Computed values

crystal  space group  case  functional  remark  result
HO-Si(NH)-S-Si-SH dimer structure (ε = +2%)  -  -  DFT-PBE  -  destabilisation due to strain and steric congestion 1.15 eV per dimer
Th2Hg  I4/mcm  (211) surface  DFT-PBE  -  work function 3.60 eV
LiTb<sub>3</sub>MgNi<sub>3</sub>  Cm  -  DFT (r2SCAN)  -  D<sub>calc</sub> 6.90 g/cm3; N(E<sub>F</sub>) 0.713 per eV per atom
BeCo<sub>2</sub>O<sub>4</sub>  P6<sub>3</sub>mc  -  hybrid DFT (HSE06)  -  calculated VBM–CBM gap 3.89 eV
elpasolite Cs<sub>2</sub>NaTbCl<sub>6</sub>  -  -  DFT (r2SCAN)  4f moments left out  magnetic moment per atom 0.00 μB/atom
Tm<sub>3</sub>Cu<sub>3</sub>In<sub>3</sub>N  P-6  -  DFT (r2SCAN)  -  average volume per atom 18.8 Å³ per atom
(001) surface of Ge-containing Si at a relative As chemical potential of −0.06 eV  -  -  DFT (r2SCAN)  -  surface energy γ 0.476 J m⁻²; clearing threshold in Δμ -0.960 eV; average surface stress f 1.91 N/m; distance in μ from phase coexistence 0.90 eV; segregation energy E<sub>seg</sub> -0.00998 eV
RaNi<sub>2</sub>As<sub>2</sub>  I4/mmm  -  DFT (r2SCAN)  -  magnetic moment per atom 0.00 μB/atom
IrGa<sub>2</sub>  Fm-3m  -  DFT (r2SCAN)  -  calculated VBM–CBM gap 0.00 eV
AcOF  F-43m  -  DFT (r2SCAN)  -  calculated E<sub>g</sub>^dir 5.42 eV
Hf-doped Rh (dilute limit, −1.4 GPa, 770 °C)  -  -  DFT-PBEsol  positive pressure is hydrostatic tension  activation barrier for impurity exchange with a neighbouring vacancy 1.04 eV; hopping attempt frequency 2.86 THz
SrCN<sub>2</sub> (strontium cyanamide)  I4/mcm  -  DFT (r2SCAN)  -  magnetic moment per atom 0.00 μB/atom